{"compound": "rhombohedral RhIr4 (10-11)", "space_group": "R-3m", "system": "t_film = 4.7 Å", "method": "PET-OMat-S (machine-learned potential)", "E_surf [J m⁻²]": 2.60}
{"compound": "trigonal Cu2CaBaSi2 (11-20)", "space_group": "P-3m1", "system": "t_film = 4.1 Å", "method": "HSE06", "calculated E_gap [eV]": 0.00}
{"compound": "triclinic PtSi3P2", "space_group": "P1", "system": "Ga incorporated on the Si sublattice (site 3 of 6), substituted fraction x = 1/24", "method": "PBEsol", "energy of substitution [eV]": 0.64}
{"compound": "cubic RhRuZrHf", "space_group": "F-43m", "system": "neutral vacancy on the Hf sublattice, 32-site supercell", "method": "r2SCAN", "avg. 1NN radial relaxation around the defect (+ outward, − inward) [angstrom]": 0.089, "largest atomic shift in the host crystal [angstrom]": 0.138}
{"compound": "W3Mo2Ni", "space_group": "Amm2", "method": "LDA", "remark": "doubtful: it includes the strain energy of another functional's geometry", "formation energy from the elements [eV per atom]": 0.15}
{"compound": "cubic MnAl (manganese aluminum)", "space_group": "Pm-3m", "system": "Si incorporated on the Al sublattice, substituted fraction x = 1/16", "method": "r2SCAN", "lattice parameter a [angstrom]": 3.020, "mean distance between the dopant and its 8 nearest neighbours [angstrom]": 2.559, "relative change in volume per atom [%]": -1.011}
{"compound": "hexagonal Hf2CSb", "space_group": "P63/mmc", "method": "HSE06", "density of states N(E) averaged over approximately E_F ± 0.4 eV [states/eV per atom]": 0.367}
{"compound": "CsPbCO3F", "space_group": "P-6m2", "system": "Ge substituting for C, 1 in 6", "method": "HSE06", "remark": "doubtful: the cell's symmetry or starting geometry may have kept it from a lower structure", "energy of substitution [eV]": 2.04}
{"compound": "monoclinic Ge11C", "space_group": "C2", "system": "Ga incorporated on the Ge sublattice (site 6 of 6), substituted fraction x = 1/22", "method": "LDA", "remark": "doubtful: it includes the strain energy of another functional's geometry", "energy of substitution [eV]": -0.03}
{"compound": "hexagonal AlMn4C2As", "space_group": "P-6m2", "system": "N incorporated on the C sublattice, substituted fraction x = 1/8", "method": "LDA", "density of states N(E) averaged over approximately E_F ± 0.4 eV [states/eV per atom]": 0.643, "spin polarization P close to the Fermi level [%]": -17.83, "net μ_spin per cell [μB]": 26.65, "largest on-site spin moment [μB]": 1.933}
{"compound": "tetragonal FeRuY2Si2", "space_group": "P-4m2", "system": "Pb incorporated on the Si sublattice, substituted fraction x = 1/8", "method": "HSEsol", "density of states N(E) averaged over approximately E_F ± 0.4 eV [states/eV per atom]": 0.477}
{"compound": "tetragonal Ni2ScGe3", "space_group": "I4/mmm", "method": "r2SCAN", "formation energy from the elements [eV per atom]": -0.50}
{"compound": "monoclinic Ti2Ga2O7", "space_group": "P21/c", "system": "neutral Ga antisite on the Ti site, 44-atom host supercell, chemical potentials taken from the elemental phases", "method": "HSE06", "remark": "doubtful: it includes the strain energy of another functional's geometry", "defect formation enthalpy ΔH_f [eV]": 6.35}
{"compound": "Ca3Ga2Ge2", "space_group": "Immm", "system": "(010) surface, 11.1 Å film", "method": "LDA", "remark": "doubtful: it includes the strain energy of another functional's geometry", "E_surf [J m⁻²]": 1.11}
{"compound": "weberite-type AlCoAg2F7", "system": "neutral vacancy on the F sublattice (next to 1 Al), 44-site supercell", "method": "r2SCAN", "net μ_spin per cell [μB]": 13, "largest on-site spin moment [μB]": 2.717}
{"compound": "orthorhombic Bi2MgBaO5", "space_group": "Immm", "method": "PBEsol", "formation energy from the elements [eV per atom]": -1.91}
{"compound": "monoclinic HfSSe", "space_group": "C2/m", "system": "2D form, layer count 2", "method": "rVV10", "E_vac − E_VBM [eV]": 5.93}
{"compound": "tetragonal AgAuZr2 (100)", "space_group": "I4/mmm", "system": "t_film = 10.6 Å", "method": "WC", "remark": "doubtful: it includes the strain energy of another functional's geometry", "E_surf [J m⁻²]": 1.62}
{"compound": "trigonal TiZrHf2S8", "space_group": "P3m1", "system": "neutral Zr antisite on the Hf site (site 1 of 2), 36-site supercell", "method": "HISS", "calculated widest band gap in the vicinity of the Fermi level [eV]": 1.604, "calculated energy gap between occupied and unoccupied states [eV]": 1.604}
{"compound": "RbLiBr2", "space_group": "Immm", "system": "(100) surface, 8.5 Å film", "method": "HISS", "E_vac − E_VBM [eV]": 7.27}
{"compound": "rhombohedral KIBr2", "space_group": "R-3m", "method": "SevenNet-0 (machine-learned potential)", "lowest zone-centre optic mode frequency (negative when imaginary) [cm^-1]": 46.55}
{"compound": "rhombohedral Al7GaAs4Sb4", "space_group": "R3m", "system": "neutral vacancy on the Sb sublattice (site 2 of 4), 48-atom host supercell, chemical potentials taken from the elemental phases", "method": "SevenNet-0 (machine-learned potential)", "defect formation enthalpy ΔH_f [eV]": 1.62}
{"compound": "rhombohedral In7As4Sb3", "space_group": "R3", "system": "Hg incorporated on the In sublattice (site 2 of 3), 7.14% Hg doping", "method": "HSE06", "calculated energy gap between occupied and unoccupied states [eV]": 0.000}
{"compound": "MoSi2 (molybdenum disilicide)", "system": "film with its surfaces parallel to the (101) planes, around 12 angstroms thick, outermost silicon swapped out for aluminum", "method": "r2SCAN", "work function Φ [eV]": 4.44}